## HfO2 (space group Pca21), Si on Hf's site next to a vacancy of O, charge -3, spin 1/2, on the O site with 3 Hf at a mean 2.10 Å, about C1 symmetry, nucleus: Hf with 6 O at 2.03 to 2.23 Å, 3.14 Å from the atom with the most spin
DD-PBE0 on HSE06 geometries results
remark: hardly checked against measurements for such a metal; the electron may be partly the host's own; the orbital term is left out, and may be large; the isotropic part lacks core polarization
isotropic hyperfine coupling constant of ¹⁷⁷Hf: 193 MHz
¹⁷⁷Hf anisotropic hyperfine parameter b (A∥ = a + 2b): 10.2 MHz